amorphous phase of In-Ga-Zn-O with 4:1:1 cation stoichiometry, O atom (bonded to 2 In and 1 Ga; 3.72 Å from the defect) at an O vacancy holding two H (charge +2; as one H on metal and a hydroxyl; the missing O was bonded to 3 In; nearest metals In at 2.1 Å, In at 2.1 Å, In at 2.2 Å, In at 3.0 Å and In at 3.5 Å) / r²SCAN (remark: not checked against measurements; a learned potential made the glass; the structure isn't a minimum in HSE06; without the cell's charged background, about 0.2 eV higher per unit of positive charge; with the core hole its sign may differ) / initial-state O 1s binding-energy shift (relative to its element's mean in the defect-free film) 0.14 eV / initial-state O 1s binding-energy shift (relative to the same atom without the defect) 0.22 eV
amorphous In-Ga-Zn oxide (In:Ga:Zn = 5:1:6), O atom (bonded to 1 In, 1 Ga and 2 Zn; 3.51 Å from the defect) at interstitial H (charge -1; as a hydroxyl; nearest metals Zn at 2.6 Å, In at 2.7 Å, Ga at 2.8 Å, In at 2.9 Å and In at 2.9 Å) / HSE06 on r²SCAN geometries (remark: such values missed their lab check; a learned potential made the glass; it may ionize in a larger cell; metals trap two of the electrons, and in HSE06 such forms are almost never as stable as charge +1) / quadrupole coupling C_Q of ¹⁷O -4.95 MHz
GaSb (F-43m) with Mg replacing 1.56% of the Ga atoms (2.7×10²⁰ cm⁻³), periodic dopant array, charge state q = 0, cell fixed to the undoped r2SCAN+rVV10 lattice, no SOC / LAK on r²SCAN geometries (remark: not checked against measurements) / dopant scattering potential for holes (rms matrix element times cell volume, between states 0.45 Å⁻¹ apart and 0.22 eV from the band edge) 43 eV Å³
bare (111) surface of cubic bixbyite Y₂O₃, surface O atom (bonded to 3 Y, and to Mo of the adsorbate; 0.4 Å above the adsorbate-free surface's top heavy atom) beside reacted MoF6 (split into F5Mo (on O and Y) and F (on Y)), at a coverage of 0.52/nm² / r²SCAN on r²SCAN+rVV10 geometries (remark: other products may be lower) / Bader charge of O (ground state) -1.07 e
hexagonal GaN, N–Mn complex (Nᵢ–Mn_Ga), charge +1, spin 2, about Cs symmetry, nucleus: N with 1 N at 1.27 Å, 2 Ga at 2.01 Å and 1 Mn at 2.03 Å, part of the defect, 2.03 Å from the atom with the most spin / r²SCAN on HSE06 geometries (remark: a state with opposed spins is lower; not HSE06's ground state) / quadrupole coupling eQVzz/h of ¹⁴N -1.79 MHz / net spin on the atom (in its Voronoi cell) 0.218 electrons
polar orthorhombic (Pca21) HfO2 with Mg on 3.12% of the cation sites and Nb on 6.25% of the cation sites, stress-free, one quasi-random Hf29Nb2MgO64 cell / r²SCAN+rVV10 (remark: not checked against measurements) / lattice constant a 5.225 Å / lattice constant b 5.004 Å / lattice constant c 5.035 Å
β-Si₃N₄(0001) surface with 6.0 OH and 6.0 NH groups per nm², adsorbed atomic O, at a coverage of 0.67/nm² / r²SCAN on r²SCAN+rVV10 geometries (remark: the surface is metastable, as it has a lower form; a bond of the surface opens) / shift of the vacuum level by the adsorbate (relative to the adsorbate-free surface) -0.25 eV
Ru [P6₃/mmc, #194], sheared along [0001] on (112̄0), cell otherwise free to relax / r²SCAN / strain normal to the plane (at 1.4% shear strain) 0.0 % / strain normal to the plane (at 3.5% shear strain) 0.0 % / strain normal to the plane (at 7% shear strain) 0.1 % / strain normal to the plane (at 10.5% shear strain) 0.2 %
clean TiN(100) surface, C atom (in C4H10N; bonded to 3 H and C; one of 3 alike) of the adsorbed product of the step SiH2(NHtBu)2 → SiH2(NHtBu)* + NHtBu*, at a coverage of 0.86/nm² / RPBE ΔSCF on r²SCAN+rVV10 geometries (remark: its lab check passed, but had no case like this; the program warned about the relaxation's electronic state; the product may have lower forms; the hole is probably overscreened in this small cell) / core-level C 1s binding energy (from the Fermi level, calibrated to one measured line) 285.85 eV
fcc Ag, vacancy-mediated Mg diffusion on the Ag sublattice, path: the lowest for long-range travel / RPBE (remark: the same calculation in PBEsol missed its lab check) / migration volume (positive if pressure raises the barrier) 3.9 Å³ / slope of the migration barrier with tensile biaxial strain in the (111) plane (minimum over orientations) -24 meV/% / slope of the migration barrier with tensile biaxial strain in the (111) plane (maximum over orientations) -17 meV/% / slope of the migration barrier with tensile strain under uniaxial stress along [100] (minimum over orientations) -45 meV/% / slope of the migration barrier with tensile strain under uniaxial stress along [100] (maximum over orientations) 19 meV/%
Ni(111) carrying one adatom, added Ni atom (originally bonded to 3 Ni) carrying 3 CO, in-plane supercell area: 1.30 nm2 / r²SCAN+rVV10 (remark: a ligand lies nearer to the terrace than to the adatom; a state may be metastable) / Bader charge of the Ni atom 0.71 e / total Bader charge of the ligands -1.71 e / outward displacement of the Ni atom 0.14 Å / length of the Ni atom's shortest bond to the surface 2.32 Å / number of the Ni atom's remaining bonds to the surface 3
hydroxylated m-HfO₂(1̄11) surface with terminal OH, bridging OH and H₂O coverages of 2.3, 2.3 and 2.3 nm⁻², Cl atom (bonded to Hf; accepting 2 H bonds from O) of intact adsorbed HfCl4, at a coverage of 0.76/nm² / HSE06 ΔSCF on r²SCAN+rVV10 geometries (remark: not checked against measurements; a bond of the surface opens) / core-level Cl 2p3/2 binding-energy shift (relative to Cl bonded to Hf in gaseous HfCl4) -2.55 eV
amorphous phase of In-Ga-Zn-O with 2:3:1 cation stoichiometry, O atom (bonded to 3 Ga; to 3 Ga and 1 Zn without the defect; 3.69 Å from the defect) at interstitial H (charge -1; as H on metal; nearest metals Ga at 1.9 Å, In at 1.9 Å, Ga at 3.0 Å, Ga at 3.2 Å and Ga at 3.3 Å) / r²SCAN (remark: such values missed their lab check; a learned potential made the glass; usually not the lowest form at this charge) / quadrupole coupling C_Q of ¹⁷O 4.51 MHz / field-gradient asymmetry η 0.49
Ca₅Zr₄O₁₃ [Cmc2₁, #36] / DD-PBE0 on r²SCAN+rVV10 geometries / calculated band gap 6.20 eV
InN (P63mc) with S on 6.25% of the N sites (2.0×10²¹ cm⁻³), periodic array of neutral dopants, at the undoped r2SCAN lattice, no spin-orbit coupling / HSE06 on r²SCAN geometries (remark: not checked against measurements) / dopant scattering potential for electrons (rms matrix element times cell volume, between states 0.55 Å⁻¹ apart and 1.44 eV from the band edge) 39 eV Å³
the first transition state in the aqueous cleavage of the Si-N bond of Si(NH2)2-NH in the ring Si(NH2)2NH(SiH2NH)3 (a cluster model of silicon nitride) by H3PO4, 3 further explicit waters, etchant at 1 mol/L, associative path; at this point: Si-O forms / ωB97M-V/SMD//B3LYP-D4 / Si-N Wiberg bond order (bond to the leaving group) 0.80 / intrinsic atomic orbital charge on the central Si 1.77 e / intrinsic atomic orbital charge on the leaving N -1.17 e / Si-O Wiberg bond order (forming bond) 0.04